Calculated properties

1. HfGeSiN4 (P21/m): PET-MAD-S 1.6 (machine-learned potential) ΔH_f -1.00 eV/atom
2. rhombohedral yttrium oxide (Y2O3) (R-3c): optB86b-vdW (remark: doubtful: it includes the strain energy of another functional's geometry) ΔH_f -3.80 eV/atom [observed: Y2O3 (Ia-3): formation enthalpy = -1905.3 kJ/mol (298 K)]
3. tetragonal ordered Ta0.5Nb0.5C (P4/mmm): PBE (remark: doubtful: it includes the strain energy of another functional's geometry) ΔH_f -0.64 eV/atom
4. Ga2AlSb3 (C2221): PBEsol ΔH_f -0.12 eV/atom
5. rhombohedral Bi2SSeTe (R3m), isolated sheet, 1 layer: PET-OMat-S+D3(BJ) (machine-learned potential) ΔH_f -0.32 eV/atom
6. monoclinic Ta2W4C5N (Cm): PBEsol ΔH_f -0.36 eV/atom
7. rhombohedral SnSb2Te4 (R-3m), isolated sheet, 1 layer: TPSS (remark: doubtful: it includes the strain energy of another functional's geometry) ΔH_f -0.18 eV/atom
8. Nb6B3C (Amm2): PET-OMAD-S (machine-learned potential) ΔH_f -0.61 eV/atom
9. hexagonal barium silver arsenide (BaAgAs) (P63/mmc): r2SCAN ΔH_f -0.95 eV/atom
10. monoclinic ordered Ge0.5Si0.5O2 (C2): r2SCAN (remark: doubtful: it includes the strain energy of another functional's geometry) ΔH_f -2.33 eV/atom
11. monoclinic BAl2N3 (Cm): MACE-MPA-0 (machine-learned potential) ΔH_f -1.16 eV/atom
12. monoclinic ordered In0.25Ga0.75Te0.5Se0.25S0.25 (Cm): r2SCAN+D3(BJ) ΔH_f -0.49 eV/atom